Compound; Space group; System; Method; Remark; Result
Fe1 Ni1 Re1; No. 156; -; DFT-PBEsol; not the ground state; "density of states within about 0.2 eV of the Fermi level 1.435 states/eV per atom; mean Fermi velocity 2.687 10⁵ m/s; spin polarisation near the Fermi level -21.64 %; largest spin moment on one atom 1.800 μB"
Cu4 La1; No. 139; -; HSE12; -; density of states within about 0.2 eV of the Fermi level 0.354 states/eV per atom
V1 W2; No. 12; -; TPSS; -; density of states within about 0.2 eV of the Fermi level 0.516 states/eV per atom
hafnium disilicide; No. 63; at the lattice parameters of NbSi₂; DFT (LDA); -; density of states within about 0.2 eV of the Fermi level 0.186 states/eV per atom
TiMoRuPt; Ama2; -; DFT-HSE06; -; density of states within about 0.2 eV of the Fermi level 0.603 states/eV per atom
C4 Nb2 Ta1 W1; No. 8; -; SOGGA11; -; density of states within about 0.2 eV of the Fermi level 0.638 states/eV per atom
Al3 Rh1; No. 59; -; DFT-HSE06; -; density of states within about 0.2 eV of the Fermi level 0.085 states/eV per atom
Ba2 Ca1 Sr1; No. 99; -; DFT-HSE06; -; "density of states within about 0.2 eV of the Fermi level 0.836 states/eV per atom; mean Fermi velocity 2.272 10⁵ m/s"
Zr2HgN; Cmcm; -; WC; -; density of states within about 0.2 eV of the Fermi level 0.534 states/eV per atom
Hf1 Hg2 Zr1; No. 99; -; WC; -; "density of states within about 0.2 eV of the Fermi level 0.908 states/eV per atom; mean Fermi velocity 3.618 10⁵ m/s"
Au1 Bi1 Sn1; No. 216; -; OFR2; -; "density of states within about 0.2 eV of the Fermi level 0.378 states/eV per atom; mean Fermi velocity 7.364 10⁵ m/s"
Mn8N; Fm-3m; -; LDA (VWN); doubtful: the result may owe much to the strain of another method's geometry; "density of states within about 0.2 eV of the Fermi level 1.795 states/eV per atom; spin polarisation near the Fermi level 17.54 %; largest spin moment on one atom 3.206 μB"
C1 Cu1 La2 Ni1; No. 123; -; HISS; doubtful: a missing or small moment may come from starting with too little spin, or none; density of states within about 0.2 eV of the Fermi level 0.640 states/eV per atom
Al1 As3 In4 Sb2; No. 160; (0001) in-plane biaxial strain of +1.5%; DFT-r2SCAN; -; "density of states within about 0.2 eV of the Fermi level 0.033 states/eV per atom; energy relative to the unstrained cell 4.471 meV/atom; mean in-plane stress, positive in tension 1.557 GPa"
Mo2Rh; Fd-3m; -; DFT-PBEsol; -; density of states within about 0.2 eV of the Fermi level 0.675 states/eV per atom
LaPdGa; P-6m2; -; optB88-vdW; -; "density of states within about 0.2 eV of the Fermi level 0.806 states/eV per atom; mean Fermi velocity 4.401 10⁵ m/s"
Al5 Cu3; No. 42; at the lattice parameters of Ag₃Al₅; DFT (LDA); -; density of states within about 0.2 eV of the Fermi level 0.393 states/eV per atom
Cu1 Mg2 Pt1; No. 65; at the lattice parameters of Mg₂PtPd; WC; -; density of states within about 0.2 eV of the Fermi level 0.335 states/eV per atom
tetragonal cesium superoxide; No. 139; -; rev-vdW-DF2; -; "density of states within about 0.2 eV of the Fermi level 2.262 states/eV per atom; mean Fermi velocity 0.964 10⁵ m/s"
inverse Heusler Mn2FeAl; F-43m; -; DFT (LDA); doubtful; "density of states within about 0.2 eV of the Fermi level 1.419 states/eV per atom; mean Fermi velocity 1.238 10⁵ m/s; spin polarisation near the Fermi level 62.44 %; largest spin moment on one atom 1.454 μB"
In1 Pt5 Si1; No. 123; -; DFT-PBEsol; -; density of states within about 0.2 eV of the Fermi level 0.455 states/eV per atom
In4 P1 Sb3; No. 160; (0001) in-plane biaxial strain of -3%; DFT (LDA); -; "density of states within about 0.2 eV of the Fermi level 0.049 states/eV per atom; energy relative to the unstrained cell 18.91 meV/atom; mean in-plane stress, positive in tension -3.322 GPa"
platinum; No. 194; -; LDA+SOC; -; "density of states within about 0.2 eV of the Fermi level 1.581 states/eV per atom; mean Fermi velocity 3.188 10⁵ m/s"
LaPd4Zn; F-43m; -; HISS; -; density of states within about 0.2 eV of the Fermi level 0.306 states/eV per atom
SrMgZnIn2; I-4m2; -; DFT-r2SCAN; -; "density of states within about 0.2 eV of the Fermi level 0.425 states/eV per atom; Drude plasma energy (mean over directions) 5.305 eV; Drude plasma energy (in the basal plane) 5.083 eV; Drude plasma energy (along c) 5.722 eV; resistivity times mean free path, ρλ (mean over directions) 14.73 10⁻¹⁶ Ω m²; resistivity times mean free path, ρλ (in the basal plane) 15.64 10⁻¹⁶ Ω m²"
SrCuIn2Ge; I4mm; on the lattice of SrAuIn2Ge; rev-vdW-DF2; -; density of states within about 0.2 eV of the Fermi level 0.239 states/eV per atom
Ni2 Sn1; No. 129; -; vdW-DF-cx; -; density of states within about 0.2 eV of the Fermi level 0.553 states/eV per atom
Si2 Te1; No. 63; -; rVV10; -; density of states within about 0.2 eV of the Fermi level 0.180 states/eV per atom
Hf2 Mo1 Pd1; No. 225; -; DFT-r2SCAN; -; "density of states within about 0.2 eV of the Fermi level 0.374 states/eV per atom; mean Fermi velocity 4.443 10⁵ m/s; shear modulus (Hill average) 76.68 GPa; Young's modulus (Hill average) 200.4 GPa; elastic constant C11 292.2 GPa; elastic constant C12 113.1 GPa"
Fe1 P1 V1; No. 194; -; OFR2; -; density of states within about 0.2 eV of the Fermi level 1.081 states/eV per atom
Mo4 Ta1 W3; No. 47; -; DFT-r2SCAN; -; density of states within about 0.2 eV of the Fermi level 0.487 states/eV per atom
Au1 Cu3 N1; No. 221; -; rev-vdW-DF2; -; density of states within about 0.2 eV of the Fermi level 0.461 states/eV per atom